Q: What does r2SCAN give for a complex of oxygen at the arsenic position and the arsenic vacancy in AlAs (remark: the host may rearrange around O_As–v_As(0); O_As–v_As can rearrange into a lower defect)?
A: The binding energy (positive if they attract) (O_As(+1) + v_As(-1) → O_As–v_As(0)) is 1.34 eV.

Task: estimate the PBE0 result for C on N's site next to Hf on Si's site in beta-Si3N4 [P63/m] (remark: some electrons of C_N–Hf_Si(-2) may be the host's own).
Answer: binding energy (positive if they attract) (C_N(-1) + Hf_Si(-1) → C_N–Hf_Si(-2)) -0.93 eV